| Crystal | Symmetry | Case | Method | Remark | Result |
|---|---|---|---|---|---|
| Ge4SeS3 | P-1 | Sn on S's site, an ordered alloy, on the 2i site with 3 Ge neighbours at a mean 2.43 Å | r²SCAN+rVV10 | - | unpaired electrons (charge +3) 1; unpaired electrons (charge +2) 0.0; unpaired electrons (charge +1) 1; unpaired electrons (charge 0) 0.0; unpaired electrons (charge -1) 1; unpaired electrons (charge -2) 0.0 |
| HfZrO4 | Pc, monoclinic | La_Zr-Vac_O associate, ferroelectric orthorhombic phase with alternating (001) planes of Hf and Zr, q = +1, at the O site neighboring 2 Zr at 2.04–2.16 Å and 1 Hf at 2.13 Å | r2SCAN | such values missed their lab check | initial-state O 1s binding-energy shift from the perfect crystal (one atom 2.4 Å from the defect's centre) -0.03 eV; initial-state O 1s binding-energy shift from the perfect crystal (one atom 2.5 Å from the defect's centre) 0.55 eV; initial-state O 1s binding-energy shift from the perfect crystal (one atom 2.6 Å from the defect's centre) -0.04 eV; initial-state O 1s binding-energy shift from the perfect crystal (one atom 2.7 Å from the defect's centre) -0.14 eV; initial-state O 1s binding-energy shift from the perfect crystal (one atom 2.8 Å from the defect's centre, the lower in value of 2 sorts there) -0.04 eV; initial-state O 1s binding-energy shift from the perfect crystal (one atom 2.8 Å from the defect's centre, the higher in value of 2 sorts there) 0.34 eV |
| reaction chd* → cyclo[CH2CHCHCHCHCH]* + H* on Ru(0001) precovered with 2.9 tmm per nm² | - | 1.02 nm² cell, chd: 1,3-cyclohexadiene, tmm: trimethylenemethane | harmonic transition-state theory on r²SCAN+rVV10//rev-vdW-DF2 | the same calculation in rev-vdW-DF2 missed its lab check on clean surfaces' barriers; may be too fast, as any rise to the separated fragments isn't counted | log10 of the forward rate constant in s⁻¹ (200 °C) 6.1; log10 of the forward rate constant in s⁻¹ (300 °C) 6.7; log10 of the forward rate constant in s⁻¹ (400 °C) 7.1; log10 of the reaction probability per collision from the gas (300 °C, if the layer doesn't block it) -5.6 |
| a-In-Ga-O (cation ratio In:Ga = 1:5) | - | Ga atom (bonded to 4 O; 3.20 Å from the defect) at interstitial H (charge -1; as a hydroxyl; nearest metals Ga at 2.6 Å, Ga at 2.6 Å, Ga at 2.7 Å, Ga at 2.8 Å and Ga at 3.0 Å) | HSE06 on r²SCAN geometries | such values missed their lab check; a learned potential made the glass; metals trap two of the electrons, and in HSE06 such forms are almost never as stable as charge +1; includes a lasting rearrangement of the glass | quadrupole coupling C_Q of ⁷¹Ga -17.0 MHz |
| non-crystalline In–Ga–Zn oxide with [In]:[Ga]:[Zn] = 2:3:1 | - | O atom (bonded to 1 In and 2 Ga; to 1 In, 2 Ga and 1 Zn without the defect; 3.01 Å from the defect) at interstitial H (charge +1; as a hydroxyl; nearest metals Ga at 2.4 Å, Ga at 2.6 Å, In at 2.7 Å, Ga at 2.8 Å and Ga at 3.0 Å) | r2SCAN | such values missed their lab check; a learned potential made the glass | quadrupole coupling C_Q of ¹⁷O 5.28 MHz; field-gradient asymmetry η 0.26 |
| elementary step CH3CHCH2* → CH2CHCH2* + H* on CO-covered Ir(211) with 7.3 preadsorbed CO per nm² | - | periodic surface cell of 1.09 square nanometres | RPBE//rev-vdW-DF2 | not checked against measurements; the layer rearranges into a higher form than its reference, and a lower one may exist; the layer rearranges into a lower form than its reference; the layer has a lower arrangement that the search missed | reaction energy (each species adsorbed separately) -0.04 eV |
| Ag | Fm-3m, cubic | isolated 1.19 nm thick (111) slab, thickness: 5 atomic layers, top-side adsorbate: ordered Cl at 6.9 atoms/nm², temperature: 300 K, transport direction: [10-1] | r2SCAN | not checked against measurements; the adsorbed atoms are so close that they probably repel and overlap | ballistic conductance per width (Fermi level shifted by -0.2 eV) 10.3 G₀/nm; ballistic conductance per width (Fermi level shifted by -0.1 eV) 10.1 G₀/nm; ballistic conductance per width (Fermi level shifted by +0.1 eV) 9.77 G₀/nm; ballistic conductance per width (Fermi level shifted by +0.2 eV) 9.28 G₀/nm |
| aqueous-phase oxidation of GeH2(OH)-SeGeH3 (a model cluster for GeSe) with H2O2 at the Ge-Se bond | - | stepwise oxidation mechanism, 3 additional explicit waters, etchant concentration 1 mol/L | ωB97M-V/C-PCM//B3LYP-D4 | this method missed its lab check; B3LYP-D4 and ωB97M-V disagree, so the saddle may be misplaced; probably too high, as this functional overestimates saddles with a long O-O bond | Gibbs energy barrier at 25 °C (largest rise from the reactants or any minimum reached first) 142.2 kJ/mol; log10 of the Eyring rate per bond in s⁻¹ (25 °C, 1 mol/L of etchant) -12.1 |
| bixbyite In2O3 | Ia-3 | interstitial Ni, charge +2, 2 unpaired electrons, no free-carrier scattering, 1e20 defects/cm³ | r²SCAN + T-matrix and Boltzmann transport | this method missed its lab check on dopants that give free carriers; the defect's scattering is probably a little low; leaves out scattering by the defect's spin or reorientation | lattice thermal conductivity at 300 K (with only the defect's force-constant change, as if it had no mass) 11.7 W/(m K) |
| vacant O site in amorphous In–Hf oxide (In:Hf = 5:1) | - | mean value over the sites | DD-PBE0 | a learned potential made the glass; not checked against measurements; leaves out sites that trap nothing, so probably too deep for the whole film; some of its traps are shallow in r2SCAN, and may ionise in a larger cell | transition level below conduction band (+2/0) -0.14 eV; transition level below conduction band (+2/0, after any downhill hop at each charge) -0.30 eV; transition level below conduction band (+2/0, with both charges kept at one site) 0.25 eV |
| cluster of 2 antimony atoms on hydroxylated monoclinic HfO2(-111) with 2.3 terminal OH per nm² and 2.3 bridging OH per nm² | - | lowest-energy geometry found, no chemical reaction with the support | HSE06+D3(BJ)//r²SCAN+rVV10 | the same calculation in r2SCAN+rVV10 missed its lab check | binding energy per atom against isolated adatoms (positive if bound) 1.07 eV; energy to detach one atom as an isolated adatom 2.14 eV; binding energy per atom against free atoms (positive if bound) 2.13 eV |
| non-crystalline In–Ga–Zn oxide with [In]:[Ga]:[Zn] = 5:1:6 | - | Zn atom (neighbours O at 1.86, 1.92, 1.98 and 2.29 Å; nearest metal Zn at 2.70 Å; 2.68 Å from the defect) at an O vacancy (charge +2; the missing O was bonded to 1 In and 2 Zn; nearest metals In at 2.2 Å, Zn at 2.7 Å, Zn at 2.8 Å, Zn at 2.8 Å and Zn at 3.0 Å) | LAK on r²SCAN geometries | such values missed their lab check; a learned potential made the glass; includes a lasting rearrangement of the glass; the sign means little, as η is near 1 | quadrupole coupling C_Q of ⁶⁷Zn 36.0 MHz; field-gradient asymmetry η 0.84 |
| an extra F atom in amorphous Ru70Ta30 | - | mean over cells, without zero-point energy | r2SCAN | not checked against measurements; the glass itself settled at a site, which makes this unsure; a most stable site has a host atom moved to another place, and a lower one may have been missed; an unconverged hop may be higher; for H in metallic glasses such barriers are mostly above the measured ones; a learned potential made the glass | activation energy of diffusion 2.02 eV |
| gaseous Sn(SMe)4 | - | name: tetrakis(methanethiolato)tin | G0W0@ωB97X-D3(BJ)//ωB97X-D3(BJ) | not checked against measurements | binding energy of occupied level 2 (counted from the highest, with levels of like energy grouped) 10.2 eV; binding energy of occupied level 3 (counted from the highest, with levels of like energy grouped) 10.7 eV; binding energy of occupied level 4 (counted from the highest, with levels of like energy grouped) 12.3 eV; binding energy of occupied level 5 (counted from the highest, with levels of like energy grouped) 12.5 eV; binding energy of occupied level 6 (counted from the highest, with levels of like energy grouped) 13.3 eV; binding energy of occupied level 7 (counted from the highest, with levels of like energy grouped) 14.1 eV |
| galena (PbS) | Fm-3m, cubic | Gd_Pb center | r²SCAN+rVV10 with HSE06 band edges | a further charge may be stable; this method missed its lab check | highest stable charge 1 e; lowest stable charge 0.00 e |
| MgZnO2 | Pmc21 | interstitial N, an ordered alloy | r²SCAN with HSE06 band edges + a polaron self-interaction correction | a lower state may be missing; an unsure finite-size correction; a charge may not be stable; the host's gap may be too narrow | transition level above valence band (+3/+2) 0.49 eV; transition level below conduction band (+3/+2) 3.38 eV |